r2SCAN ΔSCF on r2SCAN+rVV10 geometries predicts that an N atom (in a molecule with no bond to the surface; bonded to 2 C) of intact adsorbed imidazole on amorphous SiO₂ with 4.1 Si-CH₃ groups/nm² (0.69 nm⁻² coverage) (remark: not checked against measurements; one small patch, and a learned potential made the glass) has a core-level N 1s binding-energy shift (relative to N bonded to 2 C in gaseous imidazole) of -1.30 eV, an initial-state part of the N 1s shift (relative to N bonded to 2 C in gaseous imidazole) of -0.31 eV and a final-state (screening) part of the N 1s shift (relative to N bonded to 2 C in gaseous imidazole) of -0.99 eV.

PBEsol ΔSCF on r2SCAN geometries predicts that As on Si's site in beta-Si3N4 [P63/m] (charge -3, atom: N with 2 Si at 1.70 to 1.71 Å and 1 As at 1.95 Å, 1.8 Å from the defect) (remark: such values missed their lab check) has a core-level N 1s binding-energy shift (relative to the same site in the perfect crystal) of -2.16 eV and a core-level N 1s binding-energy shift (relative to the mean over N's sites in the perfect crystal) of -2.06 eV.

HSE06 ΔSCF on r2SCAN+rVV10 geometries gives an N atom (bonded to 3 H, and to Hf of the surface) of intact adsorbed NH3 on amorphous HfO2 with 6.7 OH per nm² (coverage 0.84 per nm²) (remark: not checked against measurements; one small patch, and a learned potential made the glass) a core-level N 1s binding-energy shift (relative to N bonded to 3 H in gaseous NH3) of -0.29 eV.

RPBE ΔSCF on r2SCAN+rVV10 geometries gives an N atom (in FN; bonded to F, and to 3 Ru of the surface) of reacted NF3 (split into FN (on Ru) and 2 × F (on Ru)) on Ru(0001) with a quarter monolayer of atomic oxygen adsorbed at hcp hollows in a (2×2) arrangement (0.99 nm⁻² coverage) (remark: not checked against measurements; other products may be lower) a core-level N 1s binding-energy shift (relative to N bonded to 3 F in gaseous NF3, after adding the adsorbate-free surface's work function) of -9.81 eV.

r2SCAN ΔSCF on r2SCAN+rVV10 geometries predicts that an N atom (bonded to N and 5 Ti of the surface) of adsorbed atomic N on bare TiN(100) (coverage 0.86 per nm²) (remark: not checked against measurements; a bond of the surface opens) has a core-level N 1s binding-energy shift (relative to N bonded to 3 H in gaseous NH3, after adding the adsorbate-free surface's work function) of -4.46 eV, an initial-state part of the N 1s shift (relative to N bonded to 3 H in gaseous NH3, after adding the adsorbate-free surface's work function) of 0.81 eV and a final-state (screening) part of the N 1s shift (relative to N bonded to 3 H in gaseous NH3, after adding the adsorbate-free surface's work function) of -5.27 eV.